{"compound": "ScAuCo4", "space_group": "F-43m", "method": "r2SCAN+rVV10", "volume [Å³ per atom]": 13}
{"compound": "In3Ga2P5", "space_group": "R3m", "method": "PET-OMat-S (machine-learned potential)", "volume [Å³ per atom]": 24}
{"compound": "CaCdAsH", "space_group": "P63mc", "system": "+1.5% uniaxial strain along [11-20]", "method": "DFT-PBEsol", "volume [Å³ per atom]": 20}
{"compound": "InGa4AlSb6", "space_group": "P3m1", "system": "-1.5% uniaxial strain parallel to [11-20]", "method": "hybrid DFT (HSE06)", "volume [Å³ per atom]": 30}